Calculated properties

DFT (PBEsol) run on CdNi2AuN (space group P4/mmm) (remark: without LO-TO splitting) finished: highest-frequency Γ mode without LO–TO splitting = 521 cm^-1
r2SCAN meta-GGA run on ordered MgSe0.25Te0.75 (space group I-42m) (remark: without LO-TO splitting) finished: highest-frequency Γ mode without LO–TO splitting = 294 cm^-1
DFT (PBEsol) run on TaW5 (space group Cmmm), at 6 GPa (remark: without LO-TO splitting) finished: highest-frequency Γ mode without LO–TO splitting = 228 cm^-1
DFT (PBEsol) run on TiLi (space group P4/nmm) (remark: without LO-TO splitting) finished: highest-frequency Γ mode without LO–TO splitting = 332 cm^-1
DFT (PBEsol) run on Cs5F4Cl (space group C2/m) (remark: without LO-TO splitting) finished: highest-frequency Γ mode without LO–TO splitting = 195 cm^-1
r2SCAN meta-GGA run on CoAlGe (space group P4/nmm), +2% equibiaxial strain in (110), other strain components zero (remark: without LO-TO splitting) finished: highest-frequency Γ mode without LO–TO splitting = 335 cm^-1
r2SCAN meta-GGA run on Nb3WB4 (space group Cm) (remark: without LO-TO splitting) finished: highest-frequency Γ mode without LO–TO splitting = 646 cm^-1
HSE06 hybrid DFT run on Cu2Ga2Ge (space group P-3m1) (remark: without LO-TO splitting) finished: highest-frequency Γ mode without LO–TO splitting = 184 cm^-1